According to GGA-PBEsol, Ta2TiCo9 (P-3m1) has a near-Fermi-level density of states (DOS, window half-width ≈ 0.4 eV) of 1.188 states/eV per atom, a G_VRH of 142.7 GPa, a Young's modulus E in the Hill approximation of 362.5 GPa, a maximum zone-centre phonon frequency ω_max of the modelled cell of 298.6 cm^-1, a mixing enthalpy with respect to Pm-3m TiCo3 and Pm-3m TaCo3 of -2.330 meV/atom and a Hill-averaged Poisson ratio of 0.271.

At the rev-vdW-DF2 level, Co2Pt8ZnCd (I4/mmm) (at a pressure of 15 GPa) shows a near-Fermi-level density of states (DOS, window half-width ≈ 0.4 eV) of 0.827 states/eV per atom, a spin polarization near the Fermi level of -23.13 % and a largest local magnetic moment (spin contribution) of 1.875 μB.

According to HSE, Be2V (P6_3/mmc) (with the lattice vectors of Be2Mo) has a near-Fermi-level density of states (DOS, window half-width ≈ 0.4 eV) of 0.493 states/eV per atom.

According to HSEsol, RhSi2 (Fm-3m) has a near-Fermi-level density of states (DOS, window half-width ≈ 0.4 eV) of 0.233 states/eV per atom.